compound	space group	theory	result
KB3H8	P21/m	r²SCAN	elastic stiffness C44 6.0 GPa; elastic stiffness C55 8.5 GPa; elastic stiffness C66 6.3 GPa; elastic stiffness C15 -1.7 GPa; elastic stiffness C25 0.1 GPa; elastic stiffness C35 -6.8 GPa
ordered ZnIn₀.₅Ga₂.₅	Immm, #71	r²SCAN	elastic stiffness C44 13.3 GPa; elastic stiffness C55 6.7 GPa; elastic stiffness C66 10.1 GPa
C16H12N2O6Zn	P-1	r2SCAN+rVV10	elastic stiffness C45 -1.2 GPa; elastic stiffness C46 -0.1 GPa; elastic stiffness C56 -1.8 GPa
Al₃Sn₄Y₂	Cmce, #64	r²SCAN	elastic stiffness C44 34.2 GPa; elastic stiffness C55 22.6 GPa; elastic stiffness C66 31.9 GPa